Within r2SCAN, manganese in fcc copper at the (111)/(-1-15)[1-10] asymmetric tilt boundary (Σ = 9) (solute on the roomiest Cu site, 1.00 nm² of boundary per solute atom) (remark: this method missed its lab check) is found to have an E_seg relative to a substitutional site in bulk Cu (negative if bound) of -0.26 eV.